According to PET-OMat-S (machine-learned potential), CuCoAl2 (P4/mmm) has a bulk modulus of 144 GPa. According to PET-OMat-S (machine-learned potential), K3Co2Cl7 (I4/mmm) has a bulk modulus of 26 GPa. At the r2SCAN+D3(BJ) level, I1 Y1 (P-3m1) shows a bulk modulus of 24 GPa. At the GGA-PBEsol level, NaBi2 (Fd-3m) shows a bulk modulus of 36 GPa. At the rigid-ion Morse (force field) level, O4 Si1 Sn1 (P-3m1) shows a bulk modulus of 92 GPa. At the GGA-PBEsol level, Al3 As2 P1 (P3m1) shows a bulk modulus of 77 GPa. At the GGA-PBE level, Cs1 I3 Pb1 (Pm-3m) (P = 2 GPa) shows a bulk modulus of 24 GPa. When Cs1 I3 Pb1 (orthorhombic Pnma) at ambient pressure is measured, the bulk modulus is 27.7 GPa (298 K, synchrotron XRD). According to PET-OMat-S (machine-learned potential), Al1 In1 Sb2 (P-4m2) (at the lattice parameters of GaAlSb2) has a bulk modulus of 66 GPa. According to MACE-MPA-0 (machine-learned potential), Ag1 Li1 Se1 (F-43m) has a bulk modulus of 43 GPa. According to GGA-PBE, CrTaC2 (P4/mmm) has a bulk modulus of 271 GPa. At the r²SCAN level, Ru1 Si1 (F-43m) (remark: doubtful: the cell is unstable against strain in DFT) shows a bulk modulus of 132 GPa. At the GFN1-xTB (tight binding) level, CuPt-ordered AlGaAs2 (R3m) shows a bulk modulus of 61 GPa. According to revPBE, Ni (Fm-3m) has a bulk modulus of 180 GPa. When it is measured, the bulk modulus is 177 GPa (fcc). According to GGA-PBE, B1 InN has a bulk modulus of 160 GPa. In experiments on it, the bulk modulus is 170 GPa (rocksalt). At the r²SCAN level, Hf1 O2 (P42/nmc) shows a bulk modulus of 209 GPa. Experiment gives Hf1 O2 (PbCl2 type, Pnma) a bulk modulus of 340 GPa. At the GGA-PBE level, TiNiSi2 (P4/mmm) shows a bulk modulus of 155 GPa. At the PET-OMat-S (machine-learned potential) level, Al6 Nb1 W1 (P4/mmm) shows a bulk modulus of 131 GPa. At the GGA-PBE level, Co1 Fe1 La2 Si2 (P-4m2) shows a bulk modulus of 56 GPa. According to PET-MAD-S 1.6 (machine-learned potential), Ge9C (Cm) has a bulk modulus of 75 GPa. According to PET-OMat-S (machine-learned potential), Ge2 Ni1 Pd2 Pt1 (P-6m2) has a bulk modulus of 161 GPa. According to RPBE, zinc-blende CuCl (F-43m) (started as R3m) has a bulk modulus of 38 GPa. Experiment gives CuCl (F-43m) a bulk modulus of 39.3 GPa (sphalerite). According to GGA-PBEsol, C3 Sn5 (P-43m) has a bulk modulus of 91 GPa. According to MACE-MPA-0 (machine-learned potential), Al2 Ta1 Ti1 (C2/m) has a bulk modulus of 153 GPa. According to GGA-PBE, β-cristobalite SiO2 (Fd-3m) has a bulk modulus of 145 GPa. Experiment gives SiO2 (amorphous, fused silica) a bulk modulus of 37 GPa (298 K, adiabatic).